(10-10)-oriented trigonal HfMnSb2 surface (P-3m1), film 13.7 angstroms in thickness by DFT (PBEsol) => WF 4.69 eV
orthorhombic Sn3PdBa2 (Fmmm) by vdW-DF2 => DOS near E_F (about ±0.4 eV) 0.552 states/eV per atom
triclinic WMnO4 (P-1), Cu_{Mn} defect, 1 in every 6 substituted by HISS (remark: doubtful: the cell isn't fully relaxed) => DOS near E_F (about ±0.4 eV) 0.050 states/eV per atom, spin polarisation near the Fermi level -19.43 %, net magnetic moment of the simulation cell (spin only) 6.5 Bohr magnetons, largest single-site spin moment (m_max) 4.461 Bohr magnetons
rhombohedral NbBe3 (R-3m), v_{Be}⁰ defect (site 3 of 3), 48-atom simulation cell by r2SCAN meta-GGA => DOS near E_F (about ±0.4 eV) 0.336 states/eV per atom
Ga2Pd2PtRh, (110)-oriented film, thickness ≈ 7 Å, indices referred to the ordered cell, Sn substituted for the outermost Ga by DFT (PBEsol) => DOS near E_F (about ±0.2 eV) 0.575 states/eV per atom
tetragonal Al5TaTi4 (P4/mmm), Pb_{Al} defect (site 2 of 3), 1 in every 20 substituted by r²SCAN-L (remark: doubtful: it includes the strain energy of another functional's geometry) => substitution energy 1.96 eV
NbW3S6Se2 (P3m1), neutral W vacancy (site 3 of 3), 48-atom cell, from the pure elements by r2SCAN meta-GGA (remark: doubtful: it includes the strain energy of another functional's geometry) => formation energy 5.42 eV
(10-10)-oriented cubic YPo surface (Fm-3m), film 7.6 angstroms in thickness by r²SCAN+D3(BJ)-ATM+SOC (remark: doubtful: it includes the strain energy of another functional's geometry) => surface formation energy 0.72 J m-2
(11-20)-oriented trigonal Al2Au2MgBa surface (P-3m1), film 9.0 angstroms in thickness by r²SCAN+D4 => DOS near E_F (about ±0.2 eV) 0.410 states/eV per atom
NiCu2Sn4 (R-3m), (0001) surface, 8.8 Å film by HSE06 hybrid DFT => DOS near E_F (about ±0.2 eV) 0.457 states/eV per atom
monoclinic ordered Cs0.4Li0.6Br (C2/m), Se_{Br} defect (4-fold site), 1 in every 15 substituted by PET-OMat-S+D3(BJ) (machine-learned potential) => substitution energy 2.80 eV
orthorhombic SnCd2O4, v_{Sn}⁰ defect, vs. pure elements, 28 atoms/cell by HSE06 hybrid DFT (remark: doubtful: it includes the strain energy of another functional's geometry) => formation energy 11.58 eV
hexagonal Co5W (P-62m), vanadium substitutional on tungsten, 1 in every 6 substituted by r2SCAN meta-GGA (remark: doubtful) => DOS near E_F (about ±0.4 eV) 0.965 states/eV per atom, spin polarisation near the Fermi level -37.29 %, net magnetic moment of the simulation cell (spin only) 38.15 Bohr magnetons, largest single-site spin moment (m_max) 1.636 Bohr magnetons
RbAgInCl6 (C2), neutral Ag interstitial, 27-atom cell by DFT (PBEsol) => largest displacement of a host atom 0.461 angstrom
LiTlZnSe2 (C2/m), (010) surface, 4.1 Å film by DFT-LDA => ionization energy 5.25 eV
hexagonal ordered W0.25Mo0.75STe (P-6m2) by r2SCAN meta-GGA => calculated HOMO-LUMO gap 0.000 eV
tetragonal RhMo2Ti2 (I4/mmm) by HSE06 hybrid DFT => DOS near E_F (about ±0.4 eV) 0.315 states/eV per atom
monoclinic Ca4Mg2As2BiSb (Cm) by HSE06 hybrid DFT => energy of mixing ΔE_mix (reference states: Ca2MgAsSb and Ca2MgAsBi, both in space group Cmc21) 0.682 meV per atom
orthorhombic Al5Co6Ge (Cmmm) by r2SCAN meta-GGA => DOS near E_F (about ±0.4 eV) 0.405 states/eV per atom, spin polarisation near the Fermi level 47.85 %, largest single-site spin moment (m_max) 0.537 Bohr magnetons
tetragonal Cu3Ni4Ti (I4/mmm) by DFT (PBEsol) => stiffness matrix element C33 238.0 GPa, stiffness matrix element C44 109.4 GPa, ν_H 0.334, longitudinal sound speed in the polycrystalline material 5.791 km s⁻¹, polycrystalline transverse sound velocity 2.892 km s⁻¹, Debye temperature Θ_D from the average sound velocity 431.5 K
(100)-oriented tetragonal Ga2Ru2Sc surface (P4/mbm), film 3.5 angstroms in thickness by HSE06 hybrid DFT => WF 4.19 eV
orthorhombic ZnSnMg2O4 (Pmm2), Cu_{Zn} defect, 1 in every 4 substituted by r²SCAN+D3(BJ)-ATM => substitution energy 1.91 eV
(11-20)-oriented rhombohedral KBr3 surface (R-3m), film 10.6 angstroms in thickness by DFT (PBEsol) => surface formation energy 0.08 J m-2
LaRuNAs (P4/nmm), neutral N vacancy, 32-atom cell by r2SCAN meta-GGA => DOS near E_F (about ±0.4 eV) 0.435 states/eV per atom